First-principles data

* a Se vacancy with added O near the interface of amorphous Al2O3 on monolayer WSe2, 1.6 Å into the monolayer WSe2 from interface 1: r²SCAN+rVV10 (remark: one site in one model; shallow levels aren't counted; includes a wider rearrangement of the stack) stable charge state with the Fermi level at the VBM of monolayer WSe2 0.00 e, stable charge state with the Fermi level at the conduction band minimum of monolayer WSe2 -2 e